Calculated properties

At the r²SCAN level, MgSrBaTeO6 in F-43m shows a zz component of the Ba electric-field-gradient tensor in its principal axis system of 0.00 ×10²¹ V/m², a zz component of the Sr electric-field-gradient tensor in its principal axis system of 0.00 ×10²¹ V/m², a zz component of the Mg electric-field-gradient tensor in its principal axis system of 0.00 ×10²¹ V/m², a zz component of the Te electric-field-gradient tensor in its principal axis system of 0.00 ×10²¹ V/m², a zz component of the O electric-field-gradient tensor in its principal axis system of 10.8 ×10²¹ V/m² and an O quadrupolar asymmetry parameter ηQ of 0.14.
At the r²SCAN level, Pb4VO5(BO3) in P21/c shows a zz component of the V electric-field-gradient tensor in its principal axis system of 1.16 ×10²¹ V/m², a V quadrupolar asymmetry parameter ηQ of 0.80, a magnitude of CQ(V) of 1.46 MHz, a highest ν_NQR(V) of 0.291 MHz, a zz component of the B electric-field-gradient tensor in its principal axis system of 2.67 ×10²¹ V/m² and a B quadrupolar asymmetry parameter ηQ of 0.10.
According to r²SCAN, Al5Ni3La2 in Ibam has a zz component of the La electric-field-gradient tensor in its principal axis system of -3.68 ×10²¹ V/m², a La quadrupolar asymmetry parameter ηQ of 0.44, a magnitude of CQ(La) of 18.3 MHz and a highest ν_NQR(La) of 3.85 MHz.
According to r²SCAN, ScZrCo2Al in Imm2 has a zz component of the Al electric-field-gradient tensor in its principal axis system of 3.60 ×10²¹ V/m², an Al quadrupolar asymmetry parameter ηQ of 0.65, a magnitude of CQ(Al) of 12.8 MHz and a highest ν_NQR(Al) of 3.58 MHz.
According to r²SCAN, NbCsN2 in Fd-3m has a zz component of the Cs electric-field-gradient tensor in its principal axis system of 0.00 ×10²¹ V/m², a zz component of the Nb electric-field-gradient tensor in its principal axis system of 0.00 ×10²¹ V/m², a zz component of the N electric-field-gradient tensor in its principal axis system of -2.24 ×10²¹ V/m², a N quadrupolar asymmetry parameter ηQ of 0.00, a magnitude of CQ(N) of 1.11 MHz and a highest ν_NQR(N) of 0.830 MHz.
At the r²SCAN level, BiRh2La in R-3m shows a zz component of the Bi electric-field-gradient tensor in its principal axis system of 22.0 ×10²¹ V/m², a Bi quadrupolar asymmetry parameter ηQ of 0.00, a magnitude of CQ(Bi) of 225 MHz and a highest ν_NQR(Bi) of 37.4 MHz.
At the r²SCAN level, Sn4AlZn3Ba2 in P-4m2 shows a zz component of the Ba electric-field-gradient tensor in its principal axis system of 2.99 ×10²¹ V/m², a Ba quadrupolar asymmetry parameter ηQ of 0.33, a magnitude of CQ(Ba) of 17.1 MHz, a highest ν_NQR(Ba) of 8.68 MHz, a zz component of the Al electric-field-gradient tensor in its principal axis system of -1.31 ×10²¹ V/m² and an Al quadrupolar asymmetry parameter ηQ of 0.00.
According to r²SCAN, AlSc2Ge2 in Immm has a zz component of the Sc electric-field-gradient tensor in its principal axis system of -1.25 ×10²¹ V/m², a Sc quadrupolar asymmetry parameter ηQ of 0.07, a magnitude of CQ(Sc) of 6.66 MHz, a highest ν_NQR(Sc) of 1.43 MHz, a zz component of the Al electric-field-gradient tensor in its principal axis system of -1.83 ×10²¹ V/m² and an Al quadrupolar asymmetry parameter ηQ of 0.86.
According to r²SCAN, AcCsF4 in P4/mmm has a zz component of the F electric-field-gradient tensor in its principal axis system of 1.81 ×10²¹ V/m² and a F quadrupolar asymmetry parameter ηQ of 0.88.
At the r²SCAN level, Ru3Zr7 in P63mc shows a zz component of the Ru electric-field-gradient tensor in its principal axis system of 13.2 ×10²¹ V/m², a Ru quadrupolar asymmetry parameter ηQ of 0.80, a magnitude of CQ(Ru) of 147 MHz and a highest ν_NQR(Ru) of 40.2 MHz.
At the r²SCAN+rVV10 level, VMnSe4 in P2/m shows a zz component of the Mn electric-field-gradient tensor in its principal axis system of 1.93 ×10²¹ V/m², a Mn quadrupolar asymmetry parameter ηQ of 0.10, a magnitude of CQ(Mn) of 15.4 MHz, a highest ν_NQR(Mn) of 4.61 MHz, a zz component of the V electric-field-gradient tensor in its principal axis system of 3.97 ×10²¹ V/m² and a V quadrupolar asymmetry parameter ηQ of 0.68.
According to r²SCAN, AlMoV4 in P4/mmm has a zz component of the Mo electric-field-gradient tensor in its principal axis system of -0.84 ×10²¹ V/m², a Mo quadrupolar asymmetry parameter ηQ of 0.00, a magnitude of CQ(Mo) of 0.448 MHz, a highest ν_NQR(Mo) of 0.135 MHz, a zz component of the Al electric-field-gradient tensor in its principal axis system of -1.28 ×10²¹ V/m² and an Al quadrupolar asymmetry parameter ηQ of 0.00.
According to r²SCAN, NbSiO4 in I41/amd has a zz component of the O electric-field-gradient tensor in its principal axis system of -6.03 ×10²¹ V/m², an O quadrupolar asymmetry parameter ηQ of 0.41, a magnitude of CQ(O) of 3.73 MHz and a highest ν_NQR(O) of 1.09 MHz.
According to r²SCAN, AmHF10B2 in P21/m has a zz component of the H electric-field-gradient tensor in its principal axis system of 3.11 ×10²¹ V/m², a H quadrupolar asymmetry parameter ηQ of 0.03, a magnitude of CQ(H) of 0.215 MHz and a highest ν_NQR(H) of 0.163 MHz.
According to r²SCAN+rVV10, Zn3SrSb3 in R-3 has a zz component of the Sr electric-field-gradient tensor in its principal axis system of -0.90 ×10²¹ V/m², a Sr quadrupolar asymmetry parameter ηQ of 0.00, a magnitude of CQ(Sr) of 6.67 MHz, a highest ν_NQR(Sr) of 1.11 MHz, a zz component of the Zn electric-field-gradient tensor in its principal axis system of 1.06 ×10²¹ V/m² and a Zn quadrupolar asymmetry parameter ηQ of 0.75.
At the r²SCAN level, HfYB4 in P6/mmm shows a zz component of the Y electric-field-gradient tensor in its principal axis system of -0.91 ×10²¹ V/m², an Y quadrupolar asymmetry parameter ηQ of 0.00, a zz component of the Hf electric-field-gradient tensor in its principal axis system of 9.08 ×10²¹ V/m², a Hf quadrupolar asymmetry parameter ηQ of 0.00, a magnitude of CQ(Hf) of 740 MHz and a highest ν_NQR(Hf) of 159 MHz.
At the r²SCAN level, HoAsS in Pnma shows a zz component of the As electric-field-gradient tensor in its principal axis system of -30.3 ×10²¹ V/m², an As quadrupolar asymmetry parameter ηQ of 0.16, a magnitude of CQ(As) of 228 MHz, a highest ν_NQR(As) of 114 MHz, a zz component of the S electric-field-gradient tensor in its principal axis system of -2.60 ×10²¹ V/m² and a S quadrupolar asymmetry parameter ηQ of 0.14.
According to r²SCAN+rVV10, Sn4SeS3 in Pmn21 has a zz component of the Se electric-field-gradient tensor in its principal axis system of 3.85 ×10²¹ V/m² and a Se quadrupolar asymmetry parameter ηQ of 0.04.
At the r²SCAN level, Rh5NiFe4 in P4/mmm shows a zz component of the Ni electric-field-gradient tensor in its principal axis system of -12.6 ×10²¹ V/m², a Ni quadrupolar asymmetry parameter ηQ of 0.00, a magnitude of CQ(Ni) of 49.3 MHz and a highest ν_NQR(Ni) of 24.7 MHz.
According to r²SCAN, Ga2Ir2CoTi2Mg in P-4m2 has a zz component of the Mg electric-field-gradient tensor in its principal axis system of 0.26 ×10²¹ V/m², a Mg quadrupolar asymmetry parameter ηQ of 0.00, a magnitude of CQ(Mg) of 1.23 MHz, a highest ν_NQR(Mg) of 0.369 MHz, a zz component of the Ti electric-field-gradient tensor in its principal axis system of -0.95 ×10²¹ V/m² and a Ti quadrupolar asymmetry parameter ηQ of 0.73.
According to r²SCAN+rVV10, Tl2CaTa2O7 in C2/m has a zz component of the Tl electric-field-gradient tensor in its principal axis system of 10.3 ×10²¹ V/m², a Tl quadrupolar asymmetry parameter ηQ of 0.96, a zz component of the Ca electric-field-gradient tensor in its principal axis system of 0.24 ×10²¹ V/m², a Ca quadrupolar asymmetry parameter ηQ of 0.12, a magnitude of CQ(Ca) of 0.238 MHz and a highest ν_NQR(Ca) of 0.051 MHz.
At the r²SCAN level, DyLiS2 in R-3m shows a zz component of the Li electric-field-gradient tensor in its principal axis system of 0.024 ×10²¹ V/m², a Li quadrupolar asymmetry parameter ηQ of 0.00, a magnitude of CQ(Li) of 0.023 MHz, a highest ν_NQR(Li) of 0.012 MHz, a zz component of the S electric-field-gradient tensor in its principal axis system of -0.28 ×10²¹ V/m² and a S quadrupolar asymmetry parameter ηQ of 0.00.
According to r²SCAN, Li4Nd3Ge4 in Immm has a zz component of the Li electric-field-gradient tensor in its principal axis system of 0.05 ×10²¹ V/m², a Li quadrupolar asymmetry parameter ηQ of 0.43, a magnitude of CQ(Li) of 0.052 MHz and a highest ν_NQR(Li) of 0.027 MHz.
At the r²SCAN level, Sn8FeCa4 in Pmm2 shows a zz component of the Fe electric-field-gradient tensor in its principal axis system of 1.75 ×10²¹ V/m² and a Fe quadrupolar asymmetry parameter ηQ of 0.01.